Crystal & Symmetry & Method & Theoretical EP at the smallest direct gap [eV] & Theoretical absorption onset relative to the band gap [eV] \\
\hline
As₂Zn & Pna2₁ & r²SCAN+D4 & 2.32 & 0.34 \\